BaZnTiSe4, (100) film, about 12 Å thick (on the ordered crystal's own axes), with Te for the outermost Se; WC; E_vac − E_CBM 4.2 eV
Rh₇Mo [Fm-3m, No. 225], neutral Cᵢ center, simulation box of 32 atoms; DFT-PBEsol; DOS within ~0.4 eV of E_F 1.115 states/eV per atom
TiSiO4 [P-421m], neutral Ti-on-Si antisite, 48-atom cell, from the pure elements; MACE-MPA-0 (machine-learned potential); E_form -1.2 eV
GaCuTi₄N₂ [P-6m2, No. 187], (11-20) surface, d_slab = 4.4 Å; DFT-r2SCAN; surface energy per unit area 2.2 J m⁻²
Bi4Si3O12 [I-43d], Se substituting for O, 1 in 24; DFT-HSE06; lattice parameter a 10.54 Å; average distance from the dopant atom to the nearest neighboring atom 2.232 Å; per-atom volume change ΔV/V_0 5.359 %
α-cristobalite GeO₂ [P4₁2₁2, No. 92], neutral V_{O} center, simulation box of 24 atoms; DFT-r2SCAN; mean radial displacement of the defect's first coordination shell (positive outward) -0.283 Å; maximum atomic displacement in the host lattice 0.379 Å
Sr₂O₅I [C2, No. 5], (001) surface, d_slab = 11.3 Å; vdW-DF2 (remark: doubtful: it includes the strain energy of another functional's geometry); surface energy per unit area 0.6 J m⁻²
Ni₅Fe₂ [C2/m, No. 12]; DFT-PBEsol; lattice parameter a 10.77 Å; length of lattice vector b 2.458 Å; c 6.051 Å; mass density 9.063 g/cc; nearest-neighbor distance averaged over all atoms 2.446 Å; conventional-cell β 112.1 °
CuAgK₂F₆ [I4/mmm, No. 139]; PBEsol+DMFT; largest screened d-shell local moment in the paramagnetic phase 0.674 μB; maximum short-time (τ = 0) d-shell moment 0.990 μB
Ga7P3As2Sb2 [Cm], neutral F interstitial, 42-atom cell, from the pure elements; DFT-HSE06 (remark: doubtful: it includes the strain energy of another functional's geometry); E_form -2.1 eV
Pd₂WNbSi₂ [P2₁/m, No. 11], (010) surface, d_slab = 5.5 Å; vdW-DF-cx (remark: doubtful: it includes the strain energy of another functional's geometry); surface energy per unit area 2.7 J m⁻²
Pt₆CoMn [P4/mmm, No. 123], neutral Co_{Pt} center (next to 4 Co and 8 Pt), simulation box of 32 atoms; DFT-r2SCAN (remark: not the ground state); DOS within ~0.4 eV of E_F 0.705 states/eV per atom; spin polarization near the Fermi level -6.45 %; largest local spin magnetic moment μ_spin 4.176 μB